[HSE06@PBE] rutile hafnium(IV) oxide, (001) surface plane, thickness t = 11.2 Å: E_vac − E_CBM = 1.6 eV [experimental value: HfO2 (phase not stated): electron affinity = 2.5 eV]
[SCAN] B3NP2 (Imm2), (100) surface plane, thickness t = 6.0 Å: E_vac − E_CBM = 4.6 eV
[GGA-PBE] TaNbO5 (Cm), (010) surface, 9.6 Å film: E_vac − E_CBM = 4.0 eV
[HSE06@PBE] 3R-WS2 (R3m), sheet, 4 layers (remark: doubtful): E_vac − E_CBM = 3.6 eV